Calculated properties

ScZn2Zr (space group Fm-3m, #225)
functional: r²SCAN
lattice constant a: 6.648 angstrom

Rh2In3 (space group P-3m1), (0001) surface, 5.5 Å film
functional: PBEsol+DMFT
largest long-lived d-shell local moment in the paramagnetic state: 0.029 μ_B
largest equal-time local magnetic moment of any d shell: 1.125 μ_B
quasiparticle mass enhancement 1/Z: 1.038

CaP2Zn2 (space group P-3m1, #164), (10-11) surface, 6.1 Å film
functional: vdW-DF2
surface energy per unit area: 0.89 J/m²

Ir2O6Y (space group P-31m, #162)
functional: HSE
computed bandgap: 0.39 eV